Simulation summary

With r²SCAN, we obtain for InAlN$_{2}$ [Pna2$_{1}$] a pressure shift rate of the highest-frequency vibrational mode of 5.5 cm-1/GPa, a Grüneisen parameter γ$_{i}$ of the highest-wavenumber mode of 1.31, a minimum mode Grüneisen parameter γ$_{min}$ (ω ≥ 50 cm-1) of -0.4 and a bulk modulus of 174 GPa.

Calculations on Mn$_{3}$Cr$_{2}$Si$_{3}$O$_{12}$ garnet (evaluated at temperature T = 300 K) with r²SCAN+U yield a size of cubic forces relative to harmonic forces in per cent for classical thermal motion of 13, a four-phonon percentage of the total scattering rate of heat-carrying phonons of 11 and a percent of lattice heat conduction due to interband phonon tunneling of 36.

Calculations on KTlCl4 [I41/a] with r²SCAN and r²SCAN+rVV10 yield an ε$_{s}$ of 8.4.

With r²SCAN+SOC, we obtain for electrons in Sr4PtTi3O12 [P4/m] a maximum power factor divided by relaxation time at 300 K with a Seebeck coefficient magnitude of at least 100 μV/K of 7.2 ×10¹⁰ W/(m K² s) and a maximum power factor divided by relaxation time at 600 K with a Seebeck coefficient magnitude of at least 100 μV/K of 15 ×10¹⁰ W/(m K² s).

With r²SCAN, we obtain for Rh2As [Fm-3m] a one-dimensional rms displacement of Rh atoms at 298 K of 0.064 Å and a one-dimensional rms displacement of As atoms at 298 K of 0.064 Å.

Calculations on conduction-band electrons in NaBa$_{4}$CuO$_{4}$(CO$_{3}$)$_{2}$ [I$\bar{4}$2m] with HSE06+SOC yield a S at carrier concentration 1e+18 cm⁻³ and T = 600 K of -639 μV K⁻¹, a S at carrier concentration 1e+19 cm⁻³ and T = 600 K of -440 μV K⁻¹, a S at carrier concentration 1e+20 cm⁻³ and T = 600 K of -242 μV K⁻¹ and a S at carrier concentration 1e+21 cm⁻³ and T = 600 K of -60 μV K⁻¹.

Calculations on MnFeSi2O6 [C2/c] (at 300 K) with r²SCAN+U yield a 50% thermal conductivity accumulation frequency of 71 cm^-1 and a 90% thermal conductivity accumulation frequency of 297 cm^-1.

Calculations on Pd$_{2}$B [Pnnm] with r²SCAN yield an α$_{V}$/3 at 300 K of 9.5 ppm/°C, a linear thermal expansivity α averaged over the range 300–1000 K of 10.6 ppm/°C, a full-QHA average linear expansion coefficient α at 300 K of 10.1 ppm/°C, an electronic contribution to the thermal expansion coefficient of 0.1 ppm/°C, a Grüneisen parameter γ at 300 K of 1.83 and a thermal pressure coefficient at 300 K of 5.1 MPa/K.

With r²SCAN+U, we obtain for CuZnCoF$_{6}$ [C2/c] (evaluated at temperature T = 300 K) a lattice thermal conductivity κ$_{L}$ of 3.3 W/(m·K), a κ$_{lat}$ without phonon-isotope scattering of 3.3 W/(m·K), a lattice thermal conductivity of a polycrystal with 100 nm grains of 2.8 W/(m·K), a lattice thermal diffusivity of 1.1 mm²/s, a C$_{V}$ of 3.13 MJ/(m³ K) and a mode-heat-capacity-weighted average anharmonic linewidth as a percentage of frequency of 3.6.

Calculations on SrLaTa2O3N3 [P1] with r²SCAN (remark: without LO-TO splitting) yield a highest-frequency Γ mode without LO–TO splitting of 946 cm^-1.

With r²SCAN+U, we obtain for ferrotapiolite (iron(II) tantalate) (evaluated at temperature T = 300 K) a median mean free path of heat carriers of 24 nm, a median group velocity v$_{g}$ of the heat carriers of 2.9 km s⁻¹ and a median relaxation time of heat-carrying phonons of 6.5 ps.

Calculations on Ba$_{6}$Re$_{2}$ON$_{6}$ [R$\bar{3}$] with r²SCAN yield a mean atomic volume of 22.2 A^3/atom.

Calculations on holes in HgPdP$_{2}$O$_{7}$ [C2/c] with r²SCAN+SOC (remark: The undoped crystal's own electrons and holes change the coefficient by 10 μV/K or more up to 10¹⁸ per cm³ at 900 K, and the second set's often at heavier doping and lower temperature too. Those values hang on the gap, and on giving electrons and holes the same relaxation time. r2SCAN usually makes a gap too narrow. HSE06 gives these bands a gap of 3.38 eV; The holes are so heavy that they may hop rather than move in bands, which the calculation assumes) yield a S at carrier concentration 1e+18 cm⁻³ and T = 600 K of 811 μV K⁻¹, a S at carrier concentration 1e+19 cm⁻³ and T = 600 K of 612 μV K⁻¹, a S at carrier concentration 1e+20 cm⁻³ and T = 600 K of 414 μV K⁻¹ and a S at carrier concentration 1e+21 cm⁻³ and T = 600 K of 212 μV K⁻¹.

With r²SCAN, we obtain for Na2MgSiO4 [Pc] a one-dimensional rms displacement of Na atoms at 0 K of 0.065 Å, a one-dimensional rms displacement of Mg atoms at 0 K of 0.050 Å, a one-dimensional rms displacement of Si atoms at 0 K of 0.042 Å and a one-dimensional rms displacement of O atoms at 0 K of 0.059 Å.

With PBEsol+SOC, we obtain for ZrPtGa [P-62c] a median phonon energy weighted by contribution to the resistivity at 77 K of 11 meV.

Calculations on Cs(NH$_{3}$)NH$_{2}$ [Pnma] with r²SCAN (remark: without LO-TO splitting) yield a highest-frequency Γ mode without LO–TO splitting of 3510 cm^-1.

Calculations on electrons in AgIn5Se8 [P-42m] with r²SCAN+SOC (remark: The undoped crystal's own electrons and holes change the coefficient by 10 μV/K or more up to 10¹⁸ per cm³ at 900 K, and the second set's often at heavier doping and lower temperature too. Those values hang on the gap, and on giving electrons and holes the same relaxation time. r2SCAN usually makes a gap too narrow. HSE06 gives these bands a gap of 1.19 eV) yield a S at carrier concentration 1e+18 cm⁻³ and T = 900 K of -290 μV K⁻¹, a S at carrier concentration 1e+19 cm⁻³ and T = 900 K of -203 μV K⁻¹ and a S at carrier concentration 1e+20 cm⁻³ and T = 900 K of -78 μV K⁻¹.

Calculations on GaAl$_{7}$O$_{12}$ [R$\bar{3}$] with r²SCAN yield a mean phonon frequency ⟨ω⟩ for Ga atoms of 254 cm^-1, a mean phonon frequency ⟨ω⟩ for Al atoms of 432 cm^-1 and a mean phonon frequency ⟨ω⟩ for O atoms of 537 cm^-1.

Calculations on ScNiSn [Pnma] with r²SCAN yield a maximum phonon frequency of 257 cm^-1, a first moment of the normalized phonon density of states of 160 cm^-1, a Debye temp. (from avg. phonon frequency) of 307 K, a largest phonon DOS gap of 0 cm^-1, a phonon zero-point energy E$_{ZP}$ of 29.8 meV/atom and a constant-volume specific heat capacity at 298 K of 0.318 kJ/(kg K).

With r²SCAN+rVV10, we obtain for HgCd$_{3}$S$_{4}$ [Pmn2$_{1}$] (evaluated at temperature T = 300 K) a size of cubic forces relative to harmonic forces in per cent for classical thermal motion of 24, a four-phonon percentage of the total scattering rate of heat-carrying phonons of 32 and a percent of lattice heat conduction due to interband phonon tunneling of 8.

With r²SCAN, we obtain for Sr$_{7}$H$_{12}$Cl$_{2}$ [P$\bar{6}$] (evaluated at temperature T = 300 K) a median mean free path of heat carriers of 25 nm, a median group velocity v$_{g}$ of the heat carriers of 2.2 km s⁻¹ and a median relaxation time of heat-carrying phonons of 13 ps.

With r²SCAN+SOC, we obtain for CuCd$_{2}$InS$_{4}$ [I$\bar{4}$2m] (remark: The undoped crystal's own electrons and holes change the coefficient by 10 μV/K or more up to 10¹⁸ per cm³ at 600 K and up to 10¹⁹ at 900 K, and the second set's often at heavier doping and lower temperature too. Those values, of which some even have their sign reversed, hang on the gap, and on giving electrons and holes the same relaxation time. r2SCAN usually makes a gap too narrow. HSE06 gives these bands a gap of 1.47 eV) an intrinsic Seebeck coefficient at 600 K with DOS scattering of -452 μV K⁻¹ and an intrinsic Seebeck coefficient at 900 K with DOS scattering of -279 μV K⁻¹.

With r²SCAN, we obtain for La$_{2}$OSe$_{2}$ [P2$_{1}$/c] (evaluated at temperature T = 300 K) a median mean free path of heat carriers of 31 nm, a median group velocity v$_{g}$ of the heat carriers of 2.1 km s⁻¹ and a median relaxation time of heat-carrying phonons of 13 ps.

Calculations on Zn2TeO5 [C2/c] (at 600 K) with r²SCAN yield a size of cubic forces relative to harmonic forces in per cent for classical thermal motion of 20, a four-phonon percentage of the total scattering rate of heat-carrying phonons of 25 and a percent of lattice heat conduction due to interband phonon tunneling of 35.